PET-OMat-S+D3(BJ) (machine-learned potential) run on In₂Ga₄As₃Sb₃ (P3m1) finished: bulk modulus K = 54 GPa
GGA-PBEsol run on LaNiGe (I4₁md) finished: bulk modulus K = 98 GPa
GGA-PBEsol run on Hg3ZnSeTe3 (R3m) finished: bulk modulus K = 45 GPa
MACE-MPA-0+D3(BJ) (machine-learned potential) run on MgCd₃S₂TeSe (Cm) finished: bulk modulus K = 49 GPa